compound & theory & remark & migration energy of the Ru–vacancy pair on Cu sites [eV] \\
\hline
transgranular (lattice) diffusion of Ru in fcc Cu & RPBE & the same calculation in r2SCAN missed its lab check & 1.22 \\